| crystal | symmetry | system | method | remark | result |
|---|---|---|---|---|---|
| tetragonal LaHg3Al | I4mm | -1% biaxial strain in the (001) plane | HSEsol | - | volume 23 Å³ per atom |
| monoclinic WOBr3 (tungsten oxytribromide) | C2/m | -1% uniaxial strain along [100] | rVV10 | - | volume 25 Å³ per atom |
| trigonal Pd9InSb2 | P-3m1 | - | PBEsol | - | volume 16 Å³ per atom |
| tetragonal Ba2La2InGa3Al4 | I4mm | - | PBEsol | - | elastic constant C33 39.83 GPa; elastic constant C44 18.72 GPa; Poisson's ratio (Hill average) 0.238; longitudinal speed of sound in a polycrystal 3.466 km/s; transverse speed of sound in a polycrystal 2.031 km/s; elastic Debye temperature 226.2 K |
| zinc-blende CdS | F-43m | +4.5% shear strain between [001] and [110] | LDA | - | energy relative to the unstrained cell 4.171 meV/atom; shear stress 1.219 GPa |
| rhombohedral KBa2InBr6 | R3 | - | PBEsol | - | volume 41 Å³ per atom |
| rhombohedral HgTlAs3O6 | R3 | - | PBEsol | - | calculated band gap 1.7 eV |
| cubic HfWGa4 | F-43m | - | PBEsol | - | lowest optical phonon at the zone centre (negative if imaginary) -25.54 cm⁻¹ |
| PtAuSn4 | P4/mmm | - | HSE06 | - | density of states within about 0.2 eV of the Fermi level 0.385 states/eV per atom |
| Ta2NbGeSi5 | C2 | - | rVV10 | doubtful: it includes the strain energy of another functional's geometry | formation energy -0.3 eV per atom |
| Cs2AgRhF6 | Fm-3m | on the lattice of Cs2KRhF6 | BLYP | - | calculated smallest direct gap 1.116 eV |
| hexagonal Zr3PtCu2Al3 | P-62m | - | PBEsol | - | formation energy -0.7 eV per atom |
| VRu | P4/mmm | - | r²SCAN | - | formation energy -0.3 eV per atom |
| CrCdAlF6 | P312 | on the lattice of CrCdInF6 | PBEsol | - | magnetic moment 0.3 μB per atom |
| orthorhombic In2NSb | Pmc2_1 | - | PBEsol | - | formation energy 0.2 eV per atom |
| cubic LiVF6 | Fm-3m | - | HSE06 | - | density 2.585 g/cm³; mean distance to the nearest neighbour 1.801 Å; lattice constant a 7.615 Å; mean distance from the V site to its 6 nearest neighbours 1.767 Å |